With EV93, we obtain for Pd2NiZn [P4/mmm, #123] a near-Fermi-level density of states (DOS, window half-width ≈ 0.4 eV) of 0.962 states/eV per atom.